DFT results

N interstitial near the SiO₂/Si₃N₄ interface, 3.1 Å into the amorphous Si3N4 from interface 1, bonded to 1 N + 2 Si at charge +1, bonded to 3 Si at charge -3 by TASK (remark: one site in one model; a metastable level in HSE06; the same calculation in HSE06 missed its lab check) -> transition level above valence band of amorphous Si3N4 (-1/-2) 2.45 eV, transition level above valence band of amorphous Si3N4 (-2/-3) 2.68 eV